Simulation summary

When the monoclinic Pb4 S3 Se2 Sn1(010) surface (space group Cm, #8) (6.3 Å thin film) is calculated with r²SCAN, the ionisation energy is 4.5 eV.
When the rhombohedral Al1 H1 Rb1 Sb1(11-20) surface (space group R3m, #160) (13.1 Å thin film) is calculated with r2SCAN+SOC, the ionisation energy is 3.8 eV.
We ran HSE06 on the monoclinic Ag2 Al1 Mn2 S6(010) surface (space group C2/m, #12) (10.1 Å thin film) and found that its ionisation energy is 5.9 eV.
When the tetragonal Hf1 Se1(100) surface (space group I41md, #109) (10.6 Å thin film) is calculated with LDA, the ionisation energy is 4.3 eV.
When the rhombohedral Fr1 I2 K1(10-10) surface (space group R-3m, #166) (9.0 Å thin film) is calculated with HISS+SOC, the ionisation energy is 5.8 eV.
We ran HSE06 on a slab cut parallel to the (100) plane of barium thioaluminate (BaAl2S4) (ca. 8 Å thick, in the ordered crystal's own setting, outermost S sites occupied by Te) and found that its ionisation energy is 6.4 eV.
When a nanosheet of rhombohedral uranyl fluoride (UO2F2) (space group R-3m, #166) (1-layer slab) is calculated with TASK, the ionisation energy is 9.3 eV.
When the tetragonal F5 K2 Na1 O1 Ti1(100) surface (space group I4mm, #107) (11.7 Å thin film) is calculated with HSE12s, the ionisation energy is 8.3 eV.
We ran PBEsol+D3(BJ) on the (110) surface of BeHgS2 (space group I-42d) (5.8 Å film) and found that its ionisation energy is 6.2 eV.
When the (001) surface plane of orthorhombic cadmium telluride (CdTe) (space group Pnma, #62) (15.3 Å thin film) is calculated with PBEsol+D3(BJ), the ionisation energy is 5.2 eV. In experiments on CdTe (F-43m), the ionisation energy is 5.78 eV.
We ran r²SCAN on the wolframite indium niobate(010) surface (11.6 Å thin film) and found that its ionisation energy is 7.3 eV.
When the orthorhombic Hg2 Mg1 Se3(100) surface (space group Imm2, #44) (8.6 Å thin film) is calculated with EV93, the ionisation energy is 5.4 eV.
We ran HSE06 on the monoclinic Cd1 H1 K2 Sb1(010) surface (space group P21/m, #11) (9.6 Å thin film) and found that its ionisation energy is 3.7 eV.
We ran HSE12 on a nanosheet of rhombohedral Br2 Se1 Sr2 (space group R-3m, #166) (1-layer slab) and found that its ionisation energy is 7.6 eV.
When a slab cut parallel to the (110) plane of C1 F1 La1 N2 (ca. 13 Å thick, in the ordered crystal's own setting, outermost F sites occupied by Cl) is calculated with GGA-PBEsol, the ionisation energy is 6.2 eV.
When the monoclinic ordered Hf0.5Ti0.5S2(100) surface (space group P21, #4) (11.6 Å thin film) is calculated with BLYP, the ionisation energy is 5.6 eV.
When the monoclinic Al2 Fe1 Li1 O6(010) surface (space group C2/m, #12) (4.2 Å thin film) is calculated with r2SCAN+rVV10 (remark: not the ground state), the ionisation energy is 6.3 eV.
We ran vdW-DF-cx on the rhombohedral Mg1 Sn4 Te5(11-20) surface (space group R-3m, #166) (8.8 Å thin film) and found that its ionisation energy is 4.8 eV.
We ran LDA on a sheet of HfSnPtS6 and found that its ionisation energy is 6.8 eV.
When the (100) surface of Cd2HgTe3 (space group Pmn21) (6.9 Å film) is calculated with HSE06, the ionisation energy is 5.6 eV.
When a nanosheet of trigonal ordered In0.5Ga0.5Se (space group P3m1, #156) (2-layer stack) is calculated with PBEsol+D3, the ionisation energy is 5.7 eV.
We ran HSE06 on a slab cut parallel to the (100) plane of Ag1 Br2 Cs1 (t ≈ 10 Å, outermost Ag atoms replaced with Li) and found that its ionisation energy is 6.0 eV.
We ran HISS on the (10-10) surface plane of hexagonal cesium manganese bromide (CsMnBr3) (space group P63/mmc, #194) (19.6 Å thin film) (remark: not the ground state) and found that its ionisation energy is 6.4 eV.
We ran r²SCAN on the rhombohedral ordered In0.2Ga0.2Al0.6Sb(11-20) surface (space group R3m, #160) (4.4 Å thin film) and found that its ionisation energy is 5.2 eV.
When the (001) surface of Fr4RbBr5 (space group Immm) (12.8 Å film) is calculated with optPBE-vdW, the ionisation energy is 5.5 eV.
When the orthorhombic Ba2 Bi2 Zn1(100) surface (space group Cmc21, #36) (9.7 Å thin film) is calculated with HISS, the ionisation energy is 3.8 eV.
We ran HSE06 on the hexagonal Cu1 Mg1 P1(10-10) surface (space group P63mc, #186) (10.2 Å thin film) and found that its ionisation energy is 4.2 eV.
When the hexagonal Pd1 Sr1 Te1(11-20) surface (space group P-6m2, #187) (6.9 Å thin film) is calculated with r²SCAN, the ionisation energy is 4.0 eV.
We ran HSE06 on the monoclinic Ba2 Ca1 O6 U1(010) surface (space group P21/c, #14) (6.1 Å thin film) and found that its ionisation energy is 5.3 eV.
When the orthorhombic ordered Sr0.5Ca1.5Ge(110) surface (space group Pmc21, #26) (8.5 Å thin film) is calculated with WC, the ionisation energy is 1.5 eV.
When a slab cut parallel to the (010) plane of ordered Ga0.5Al0.5N (t ≈ 8 Å, outermost Ga atoms replaced with In) is calculated with HSEsol, the ionisation energy is 4.3 eV.
When the cubic F6 K1 Rb2 Rh1(110) surface (space group Fm-3m, #225) (12.6 Å thin film) is calculated with GGA-PBEsol, the ionisation energy is 4.3 eV.